Within SevenNet-0 (machine-learned potential), Ti2Pd2GeSi [#31] is found to have a modulus of rigidity (Hill average) of 32.37 GPa, a VRH Young's modulus of 90.55 GPa, a VRH Poisson's ratio of 0.399, an isotropic aggregate V_P of 5.108 km s⁻¹, an aggregate shear-wave velocity V_S of 2.098 km s⁻¹ and an elastic-constant Debye temperature T_D of 284.1 K.